PBEsol predicts that monoclinic ordered Mg₀.₇₅Zn₀.₂₅O [C2/m, No. 12] ((001) plane strained biaxially by -2.4%) (remark: doubtful) has a direction-averaged hole mass m_h (harmonic mean) of 1.473 m_e.
PBEsol+U predicts that LuAgV4O12 [P-1] (+1% biaxial strain in the (001) plane) (remark: doubtful) has a direction-averaged hole mass m_h (harmonic mean) of 8.751 m_e.
PBEsol gives rhombohedral NaBiHf₂O₆ [R3, No. 146] a direction-averaged hole mass m_h (harmonic mean) of 2.523 m_e, an isotropic shear modulus μ (Hill approximation) of 69.56 GPa, a VRH Young's modulus of 175.5 GPa, an elastic tensor component C11 of 235.5 GPa and an elastic tensor component C12 of 94.99 GPa.
PBE gives Ta2O5 [Pmmn] (-0.5% biaxial strain in the (100) plane) a direction-averaged hole mass m_h (harmonic mean) of 2.075 m_e.
r²SCAN predicts that tetragonal yttrium orthoniobate [I-4m2, No. 119] has a direction-averaged hole mass m_h (harmonic mean) of 2.789 m_e.
PBEsol gives rhombohedral Zr₃Si₃N₈ [R3, No. 146] ((0001) plane strained biaxially by -1.2%) a direction-averaged hole mass m_h (harmonic mean) of 1.472 m_e, a strain energy per atom of 4.004 meV per atom and an average in-plane stress (tensile positive) of -4.237 GPa.
PBEsol gives orthorhombic Pb₂HfTiO₆ [Pmm2, No. 25] (uniaxially strained by +2% along [010], zero transverse strain) (remark: doubtful) a direction-averaged hole mass m_h (harmonic mean) of 0.534 m_e.
optB88-vdW gives CaTi2GeO6 [Fm-3m] (at 9 GPa) (remark: doubtful) a direction-averaged hole mass m_h (harmonic mean) of 1.256 m_e.
LDA gives CdI2-type magnesium diiodide ((0001) plane strained biaxially by -2%) a direction-averaged hole mass m_h (harmonic mean) of 0.611 m_e, a strain energy per atom of 5.178 meV per atom and an average in-plane stress (tensile positive) of -1.374 GPa.
PBE gives vacancy-ordered double perovskite cesium titanium(IV) chloride (remark: doubtful) a direction-averaged hole mass m_h (harmonic mean) of 2.597 m_e.
r²SCAN predicts that monoclinic divanadium pentoxide [Cm, No. 8] (remark: doubtful) has a direction-averaged hole mass m_h (harmonic mean) of 1.657 m_e.
r²SCAN predicts that a sheet of PbS has a direction-averaged hole mass m_h (harmonic mean) of 0.196 m_e.
PBEsol gives BaSrTi2O6 [Pm] (+1.6% biaxial strain in the (100) plane, other dimensions held) (remark: doubtful) a direction-averaged hole mass m_h (harmonic mean) of 1.216 m_e.
GLLB-SC gives orthorhombic Y₃GaO₆ [Cmc2₁, No. 36] (remark: doubtful) a direction-averaged hole mass m_h (harmonic mean) of 1.846 m_e.
PBEsol predicts that monoclinic AlGaSnO₅ [P2/m, No. 10] has a direction-averaged hole mass m_h (harmonic mean) of 3.944 m_e.
r²SCAN predicts that LiBiWO6 [Imma] (on the lattice of LiSbWO6) has a direction-averaged hole mass m_h (harmonic mean) of 2.021 m_e.
LDA predicts that GeBi4Te7 [P-3m1] (at 1 GPa) has a direction-averaged hole mass m_h (harmonic mean) of 0.060 m_e.
PBE gives monoclinic ordered Ga₀.₇₅Al₀.₂₅As [Pm, No. 6] a direction-averaged hole mass m_h (harmonic mean) of 0.095 m_e.
PBE predicts that rhombohedral ordered Sc₀.₈In₀.₂N [R-3m, No. 166] ((10-10) plane strained biaxially by +0.75%) has a direction-averaged hole mass m_h (harmonic mean) of 0.399 m_e, a strain energy per atom of 1.605 meV per atom and an average in-plane stress (tensile positive) of 3.082 GPa.
optB88-vdW gives rhombohedral Hf₃SSe₅ [R3, No. 146] a direction-averaged hole mass m_h (harmonic mean) of 0.340 m_e.
vdW-DF-cx gives LaYAl2O6 [P4/mmm] (+2.25% shear strain between [110] and [001]) a direction-averaged hole mass m_h (harmonic mean) of 0.843 m_e.
PBE predicts that trigonal Zn₃SSeTe [P3m1, No. 156] ((11-20) plane strained biaxially by -1.5%) has a direction-averaged hole mass m_h (harmonic mean) of 0.259 m_e, a strain energy per atom of 3.999 meV per atom and an average in-plane stress (tensile positive) of -1.564 GPa.
r²SCAN+D4 predicts that rhombohedral InGa₄AlN₆ [R3, No. 146] has a direction-averaged hole mass m_h (harmonic mean) of 0.485 m_e.
PBE gives tetragonal rutile tin(IV) oxide (at p = 4.5 GPa) a direction-averaged hole mass m_h (harmonic mean) of 1.425 m_e.
LDA predicts that monoclinic ordered Mg₀.₅Zn₀.₅Se [Cm, No. 8] (+2.4% [001] uniaxial strain) has a direction-averaged hole mass m_h (harmonic mean) of 0.335 m_e.
r²SCAN+SOC predicts that rhombohedral ordered Ge₀.₄Si₀.₆ [R-3m, No. 166] has a direction-averaged hole mass m_h (harmonic mean) of 0.172 m_e.
PBE+D3(BJ) gives monoclinic ordered Mg₀.₂₅Zn₀.₇₅O [Cm, No. 8] a direction-averaged hole mass m_h (harmonic mean) of 0.664 m_e.
LDA predicts that hexagonal boron nitride (-1.5% [1-100] uniaxial strain) (remark: doubtful) has a direction-averaged hole mass m_h (harmonic mean) of 1.091 m_e.
r²SCAN predicts that tetragonal Pb₃Sn₂Se₂Te₃ [I4mm, No. 107] has a direction-averaged hole mass m_h (harmonic mean) of 0.132 m_e.
rev-vdW-DF2 predicts that W3MoS8 [Pmm2] (remark: doubtful) has a direction-averaged hole mass m_h (harmonic mean) of 0.716 m_e.
PBE gives monoclinic Sc₃AlIn₂N₆ [C2/m, No. 12] a direction-averaged hole mass m_h (harmonic mean) of 0.308 m_e.
PBE predicts that monoclinic Sn₂Ge₃SiN₈ [Cm, No. 8] has a direction-averaged hole mass m_h (harmonic mean) of 0.859 m_e.